First-principles data

clean InP(110), band of the torsion of CH3 bonded to N (mixed with the skeletal bend at N bonded to two C and In; skeletal bend at In bonded to N and three P; one mode per cell) at the reacting site after the step SiMe3(NMe2) → SiMe3* + NMe2*, lateral cell size 1.5 nm² by PBEsol (remark: the product may have lower forms) => ν̃_harm 289 cm^-1
α-GaN, In_Ga–Li_Ga pair, charge -2, atom: Li with 4 N at 2.00 to 2.04 Å, part of the defect by HSE06 ΔSCF on r2SCAN geometries (remark: such values missed their lab check, which had only other elements) => Li 1s XPS chemical shift vs. Li on the Ga site (q = -2) -0.05 eV